K2PbSeTe [P-1], point defect Ge_Pb, on 1 of 6 sublattice sites | MACE-MPA-0 (machine-learned potential) | substitutional energy 0.39 eV
AsP3 [R3m], point defect V_As×, 64-site supercell, μ_As at the As-rich limit | HSE06+D3(BJ) (remark: doubtful: it includes the strain energy of another functional's geometry) | formation energy 2.70 eV
TaMnGe [P-62m] | mBEEF | DOS within ~0.4 eV of EF 0.718 states/eV per atom | spin polarization near the Fermi level -24.62 % | largest local magnetic moment (spin contribution) 3.032 μ_B
PbSnSSe [P2/m] | HISS+SOC | theoretical highest occupied to lowest unoccupied eigenvalue gap 0.131 eV